Calculated properties

PBEsol predicts that InB3N4 in P-43m has a ν (Hill average) of 0.271, a Vickers hardness predicted by an empirical model of 22.70 GPa, a polycrystalline P-wave velocity of 9.498 km s⁻¹, a S-wave velocity of the polycrystalline material of 5.327 km s⁻¹ and a Debye characteristic temperature from elastic data of 883.8 K.
PBEsol predicts that Sr2ZrAlO6 in Fm-3m has a ν (Hill average) of 0.271, a polycrystalline P-wave velocity of 7.290 km s⁻¹, a S-wave velocity of the polycrystalline material of 4.085 km s⁻¹ and a Debye characteristic temperature from elastic data of 585.5 K.